Formula	Symmetry	System	Theory	Remark	Result
hydroxyl-terminated monoclinic HfO2(-111) with 2.3 terminal and 2.3 bridged OH per nm²	-	band of the O-H stretch of hydrogen-bonded OH bonded to two Hf (the higher in wavenumber of 2 such; one mode per cell) at the reacting site before the step O-H* + O-MoO2Cl* → (O)2MoO2* + HCl (earlier: MoO2Cl2 binds at O-H and loses Cl as HCl), 1.3 nm² supercell	PBEsol	such values missed their lab check in r2SCAN+rVV10; other bonds also changed, which the equation doesn't show	harmonic vibrational frequency 3496 cm⁻¹
wurtzite AlN	P63mc	Sb on N's site, charge -1, spin 1/2, about Cs symmetry, nucleus: Al with 4 N at 1.90 to 1.94 Å, 3.24 Å from the atom with the most spin	HSE06	-	²⁷Al CQ 4.60 MHz; electric field gradient asymmetry parameter 0.75; Voronoi atomic spin population ρ 0.010 electrons; s contribution to the site's PAW-sphere spin magnetisation 0.004 electrons; Np↑ − Np↓ in the atom's PAW sphere 0.002 electrons
thermal ALD of Ir on Ir(100) from Ir(acac)(CO)2, then N2H4	-	doses: 10 Pa for 2 s then 100 Pa for 10 s, with 5 s purges, acac: acetylacetonate	a mean-field microkinetic model on optB88-vdW//rev-vdW-DF2 (worse than guessing on published processes)	this model missed its lab check; the model has no sink for the precursor's carbon, so any that stays limits growth; self-limited growth, with solid C favoured	net Ir deposition per ALD cycle at 300 °C 0.30 atoms/nm²
a 3-layer stack of GaSe in AbbA BaaB AbbA stacking	-	sites lettered from the bottom, anions in capitals	rev-vdW-DF2	not checked against measurements; sensitive to the choice of valence shells	interlayer binding energy Eb per interface 15.47 meV/Å^2
α-cristobalite SiO2(101) slab bearing 4.9 single silanols (≡Si-OH) per square nanometer of surface	-	band of the C-C stretch of CH2 bonded to C and Si (mixed with the C-C stretch of CH3 bonded to C; one mode per cell) at the reacting site after the step O-H* + Si(nPr)(OMe)3 → O-Si(nPr)(OMe)2* + MeOH, 1.6 nm² supercell	r2SCAN+rVV10	the product may have lower forms	d_avg of the bonds involved in the stretching mode 1.538 Å; longitudinal interatomic force constant (Cartesian IFC) of the bond 16.3 eV/Å²; share of the assigned vibration in the band 27 %
bixbyite indium(III) oxide	-	N atom occupying an O lattice site neighboring a Ga atom occupying an In lattice site, C1 geometry, q = +3	r2SCAN	-	N-O bond distance at the defect site 1.253 Å; total magnetic moment (spin contribution) 2 Bohr magnetons
β-silicon nitride	-	Ir interstitial, charge +1, spin 1, about S6 symmetry, nucleus: Si with 4 N at 1.72 to 1.76 Å, 3.47 Å from the atom with the most spin, mean of 6 alike	PBEsol on HSE06 geometries	the isotropic part lacks core polarization	isotropic hyperfine interaction with the ²⁹Si nucleus 1.63 MHz; ²⁹Si dipolar hyperfine coupling T (A∥ = a_iso + 2T) -0.29 MHz
monoclinic zirconium dioxide	No. 14	Be atom occupying a Zr lattice site, charge 0, atom: Be with 3 O at 1.54 to 1.61 Å and 1 Zr at 2.79 Å, part of the defect	HSE06 ΔSCF on r2SCAN geometries	such values missed their lab check, which had only other elements; metastable, as the same atoms form a lower defect	ΔEB(Be 1s) relative to Be_Zr (q = -2) 0.82 eV
reaction CoO(EtCp)* → Co(EtCp)* + O* on Co(0001)	-	-	optB88-vdW//rev-vdW-DF2	this method puts whole depositions too far uphill	reaction energy with each species adsorbed separately 0.06 eV
amorphous phase of In-Ga-Zn-O with 1:2:1 cation stoichiometry	-	Ga atom (bonded to 4 O at 1.82 to 1.88 Å) (the higher in coupling of 2 such), defect-free, melt-quenched sample 7	HSE06 on r2SCAN geometries	such values missed their lab check; a learned potential made the glass	⁷¹Ga QCC (C_Q) 19.2 MHz
rupture of the Si–O bond of Si(OSiH3)3-OH (a molecular model of SiO2) by H2PO4⁻-assisted water attack in aqueous medium	-	3 additional explicit water molecules, 1 M etchant, associative mechanism	ωB97M-V/C-PCM//B3LYP-D4	this method missed its lab check; the change with temperature is unreliable	per-bond log10 TST rate (rate in s⁻¹) for 1 M etchant at T = 80 °C 3.3; per-bond log10 TST rate (rate in s⁻¹) for 1 M etchant at T = 160 °C 3.0
GeTe (germanium monotelluride)	No. 160	polar rhombohedral, shear system (10-11)[-12-10], other five stress components relaxed	HSE06 on r2SCAN geometries	the same calculation in r2SCAN missed its lab check; a rough estimate, from a coarse k-mesh; the functionals may not fail in the same way	ideal shear strength τ_max (estimated at the strain where the r2SCAN stress peaks) 2.49 GPa
monoclinic gallium(III) oxide	-	S atom occupying an O lattice site neighboring a Li atom occupying a Ga lattice site, charge-state-specific ground-state geometry	HSE06	not checked against measurements	lowest principal elastic dipole moment at charge -2 and EF = Ev (positive sign: defect expands the lattice) 9.1 eV; elastic dipole P_mid (intermediate eigenvalue, positive for outward expansion of the crystal), charge -2, EF = VBM 12.3 eV; largest eigenvalue of the defect force-dipole tensor at charge -2, with the Fermi level at the valence band edge (positive when the defect expands the lattice) 16.7 eV
zinc blende GaN with P on 4.17% of the anion sites	-	σ = 0, Ga48P2N46 supercell	HSE06 on r2SCAN+rVV10 geometries	this method missed its lab check	calculated Eg (counting any defect levels) 2.7 eV
amorphous Ga-Zn oxide (Ga:Zn = 1:2)	-	O atom (bonded to 1 Ga and 2 Zn; 2.99 Å from the defect) at an O vacancy with one H 3.9 Å away (charge -1; as H on metal; the missing O was bonded to 1 Ga and 3 Zn; the metals nearest to the vacant site are Zn at 1.5 Å, Zn at 1.6 Å, Zn at 1.8 Å, Zn at 2.0 Å and Zn at 3.3 Å)	r2SCAN	not checked against measurements; a learned potential made the glass; metals trap two of the electrons, and in HSE06 such forms are almost never as stable as charge +1; without the cell's charged background, about 0.2 eV higher per unit of positive charge; with the core hole its sign may differ	initial-state O 1s core-level binding energy shift relative to the O average in the defect-free film -0.37 eV; initial-state O 1s core-level binding energy shift relative to the same atom in the defect-free structure 0.14 eV
bare (110) face of GaAs	-	surface As atom (bonded to H and 3 Ga; 0.4 Å below the adsorbate-free surface's top heavy atom) beside the adsorbed product of the step MeOH → OMe* + H* (MeOH dissociates at a bond to H), surface concentration Γ = 0.74 nm⁻²	r2SCAN ΔSCF on r2SCAN+rVV10 geometries	its lab check passed, but had no case like this; its calibration, in a metal, may not carry over; the product may have lower forms	As 3d5/2 binding energy (referenced to the vacuum level of the adsorbate-free surface, calibrated to one measured line) 46.34 eV
MgZnSe2	No. 115	Ru atom occupying a Mg lattice site, ordered phase of the alloy	HSE06	-	nearest-neighbor Ru-Se distance (charge state +2) 2.36 Å; off-center distance of the Ru dopant, charge state +2 0.01 Å; nearest-neighbor Ru-Se distance (charge state +1) 2.41 Å; off-center distance of the Ru dopant, charge state +1 0.04 Å; nearest-neighbor Ru-Se distance (charge state 0) 2.53 Å; off-center distance of the Ru dopant, charge state 0 0.00 Å
excess Ni atom in non-crystalline As2Se3	-	in charge state +1, mean value across supercells	PBEsol on r2SCAN geometries	the same calculation in r2SCAN missed its lab check; a learned potential made the glass; the guest binds to a flaw of the glass in some cells; a lower path may be missing	diffusion barrier for 10 Å of travel starting at the global-minimum site 1.10 eV
Al3Sc	Pm-3m	randomly placed P atoms on Al sites, 12.0 per 100 lattice sites, or 16% of the Al sites	PBEsol	-	minimum P–P nearest-neighbor distance 3.00 Å; minimum interatomic distance r_min for P-Sc pairs 2.58 Å; minimum interatomic distance r_min for P-Al pairs 2.50 Å; minimum Sc–Sc nearest-neighbor distance 3.34 Å; minimum interatomic distance r_min for Sc-Al pairs 2.77 Å; minimum Al–Al nearest-neighbor distance 2.72 Å
hexagonal La2O3	P-3m1	C on O's site, net spin 1 μB at charge +1 and 2 μB at charge 0, in a metastable form at charge +1	HISS	one charge is never the lowest (negative U); a lower electronic state was found; from an extrapolated curve; such barriers missed their lab check, and real ones can be far lower	classical e⁻ capture barrier (CCD curve crossing, q_initial = +1) 2.40 eV
O/Mo(110) (2×1), 0.5 ML in threefold hollow sites	-	band of the symmetric Si-C stretch of CH3 bonded to Si (one mode per cell) at the reacting site after the step SiMe3(NMe2) → SiMe3* + NMe2*, 1.1 nm² supercell	rev-vdW-DF2	such values missed their lab check in r2SCAN+rVV10; the product may have lower forms	harmonic vibrational frequency 606 cm⁻¹
sublimation 1/2 In2(C5H9O2)2(C4H9)4(s) → InC13H27O2(g) (C5H9O2 has SMILES [O-]CC1CCCO1, C4H9 has SMILES [CH2-]C(C)C)	-	P-1 molecular crystal, 1 f.u. per primitive unit cell, hypothetical packing using the Al analogue as template	rev-vdW-DF2	this method missed its lab check on differences between like compounds; this functional's sublimation energies depend on the pseudopotentials	vibrationless sublimation energy Δ_subE at 0 K 165.7 kJ mol⁻¹; Δ_subH at 298 K 161.0 kJ mol⁻¹
amorphous In-Ga oxide (In:Ga = 1:2)	-	O atom (bonded to 3 In and 1 Ga; 3.16 Å from the defect) at an O vacancy holding one H (charge +1; as H on metal; the missing O was bonded to 2 Ga; nearest metals Ga at 1.8 Å, Ga at 2.0 Å, Ga at 2.7 Å, In at 3.3 Å and In at 3.6 Å)	HSE06 on r2SCAN geometries	such values missed their lab check; a learned potential made the glass	¹⁷O NMR quadrupolar coupling parameter C_Q 1.56 MHz
Be-doped SiGe (F-43m, 6.25% of Ge sites substituted, 1.5×10²¹ cm⁻³)	-	ordered alloy supercell, periodic charge-neutral doping, pristine r2SCAN lattice constants, SOC not included	HSE06 on r2SCAN geometries	not checked against measurements	conduction valley offset ΔEL from the band edge (undoped host) 0.426 eV; dopant-induced change in the L-valley offset from the conduction band edge 0.047 eV